Simulation summary

* MgGeP$_2$ [I-42d], (1 1 0)-oriented surface, 8.2 Å film: SCAN EA 4.45 eV